DFT results

| Compound | Case | Theory | Remark | Result |
|---|---|---|---|---|
| Ru(0001)-(2×2) with 0.25 ML of O in hcp sites | surface Ru atom (bonded to H and 9 Ru; 1.2 Å below the adsorbate-free surface's top heavy atom) beside the adsorbed product of the step H2O → OH* + H* (H2O dissociates at a bond to H), coverage 0.99 per nm² | r2SCAN+rVV10 | the product may have lower forms | interatomic distance between bonded Ru and H atoms 1.87 Å; shortest Ru–Ru bond length 2.56 Å; Ru-Ru bond length (max) 2.75 Å |
| pristine RuAl(110) | surface Ru atom (bonded to H, 6 Al and 4 Ru; level with the adsorbate-free surface's top heavy atom; one of 2 alike) beside reacted Ru(EtCp)2 (split into C14H17Ru (on Al and Ru) and H (on Ru)), coverage 1.00 per nm² | r2SCAN+rVV10 | other products may be lower | interatomic distance between bonded Ru and H atoms 1.79 Å; shortest Ru–Al bond length 2.57 Å; d$_{max}$(Ru–Al) 2.61 Å; shortest Ru–Ru bond length 2.93 Å; Ru-Ru bond length (max) 3.06 Å |